Calculated properties

ramsdellite TiO2 (Pnma) (at 20 GPa) was studied in PBEsol, where its lowest optical phonon at the zone centre (negative if imaginary) equals 148.8 cm⁻¹.
ceria (CeO2) (Fm-3m) (+0.8% uniaxial strain along [110]) was studied in HSE06, where its calculated band gap equals 3.49 eV. As measured, unstrained CeO2 (Fm-3m) has a band gap of 3.2 eV (bulk).